mTASK predicts that BaMnCO₃F₂ (space group P6₃/m, hexagonal) (ferromagnetic) has a largest spin moment on one atom of 4.685 μB.
HSE06 gives SrOsFeSe₆ (space group P-31m, trigonal) (remark: not the ground state; doubtful: the cells may differ in a second way, such as a distortion that only some of them made, so their differences needn't come from the stated change) a largest spin moment on one atom of 2.967 μB.
PBEsol gives NiGeF4 (space group Pmn21) a largest spin moment on one atom of 1.615 μB.
vdW-DF2 predicts that VTe₂ (vanadium ditelluride) (space group P-6m2, hexagonal) (ferromagnetic) has a largest spin moment on one atom of 1.103 μB.
Measurements on unstrained V2O3 (R-3c) find an ordered moment of 1.2 μB (for V). HSE06 predicts that corundum-type vanadium(III) oxide (+1% equibiaxial strain in (11-20)) has a largest spin moment on one atom of 1.898 μB.
HSE06 predicts that V3SnO8 (space group P2) (+2.25% biaxial strain in the (100) plane) has a largest spin moment on one atom of 1.056 μB.
r2SCAN predicts that CuAgBiF₈ (space group Cm, monoclinic) (uniaxial strain ε = -2.25% along [100]) has a largest spin moment on one atom of 0.772 μB.
LDA+U gives Sr₂MnGe₂OS₆ (space group P-42₁m, tetragonal) (ferromagnetic) a largest spin moment on one atom of 4.466 μB.
optB86b-vdW predicts that Mg2Pt9Ir (space group P4/mmm) (remark: doubtful) has a largest spin moment on one atom of 0.516 μB.
HSE06 predicts that LaCrCl₂F₄ (space group I4/mmm, tetragonal) (ferromagnetic (110) sheets with alternating magnetization) has a largest spin moment on one atom of 2.876 μB.
r2SCAN predicts that MgCuMo₂O₈ (space group P2, monoclinic) has a largest spin moment on one atom of 0.687 μB.
LDA gives NiRe₂O₈ (nickel perrhenate) (space group P-3, trigonal) (ferromagnetic alignment) a largest spin moment on one atom of 1.540 μB.